DFT results

* Hg3Zn2SeTe4 (space group R3m), -1.5% biaxial strain in the (0001) plane: Stillinger-Weber (force field) energy relative to the unstrained cell 3.130 meV/atom, mean in-plane stress, positive in tension -1.081 GPa
* Sn3SiC4 (space group P-43m, cubic), biaxial ε∥ = -1.2%, (001) plane: DFT (PBE) energy relative to the unstrained cell 3.382 meV/atom, mean in-plane stress, positive in tension -3.111 GPa
* Fe3Co5 (space group Pmm2, orthorhombic), under uniaxial strain of -0.75% in the [001] direction: MACE-MPA-0 (machine-learned potential) energy relative to the unstrained cell 0.409 meV/atom, uniaxial stress, positive in tension -1.527 GPa
* SnSi3 (space group P-4m2, tetragonal), biaxial ε∥ = -1.5%, (001) plane: DFT (r2SCAN) energy relative to the unstrained cell 4.933 meV/atom, mean in-plane stress, positive in tension -2.264 GPa
* Ag2In2SeTe3 (space group C2, monoclinic), biaxial ε∥ = -2.4%, (001) plane: PET-MAD-S 1.6+D3(BJ) (machine-learned potential) energy relative to the unstrained cell 5.193 meV/atom, mean in-plane stress, positive in tension -1.133 GPa
* CoNiO2 (space group R-3m, rhombohedral), biaxial ε∥ = +2.4%, (11-20) plane: SevenNet-l3i5 (machine-learned potential) (remark: doubtful: it relaxed to a cell whose proportions differ from the given one's by over 8%) energy relative to the unstrained cell 7.640 meV/atom, mean in-plane stress, positive in tension 5.112 GPa
* S phase (MgCuAl2), shear strain of +0.75% between the [100] and [010] directions: PET-OMAD-S (machine-learned potential) energy relative to the unstrained cell 0.091 meV/atom, shear stress 0.251 GPa
* Ti4PtNi3Si4 (space group Pm, monoclinic), biaxial ε∥ = +1.2%, (001) plane: DFT (PBEsol) energy relative to the unstrained cell 4.069 meV/atom, mean in-plane stress, positive in tension 4.022 GPa